DFT results

1. ordered RbMg₀.₅Zn₀.₅H₃ (Fm3̄m): PBEsol (remark: doubtful: the gap is so narrow that the bands may be crossed or inverted) computed smallest direct gap 0.744 eV
2. VCo₂Ca₇O₁₂ (R32): r²SCAN net magnetic moment 0.0 μB/atom